{"formula": "tungsten monocarbide (WC)", "sg": "P6̄m2, #187", "case": "WC prototype, tensile loading in the [21̄1̄0] direction at fixed hydrostatic pressure P = 8 GPa, other stresses relaxed, stress and strain referenced to equilibrium at P", "xc": "r²SCAN", "length of the most stretched W–C bond at 12.5% tensile strain [angstrom]": 2.270, "length of the most stretched W–C bond at 15% tensile strain [angstrom]": 2.288, "length of the most stretched W–C bond at 17.5% tensile strain [angstrom]": 2.307, "length of the most stretched W–C bond at 20% tensile strain [angstrom]": 2.327, "length of the most stretched W–C bond at 22.5% tensile strain [angstrom]": 2.344, "length of the most stretched W–C bond at 25% tensile strain [angstrom]": 2.360}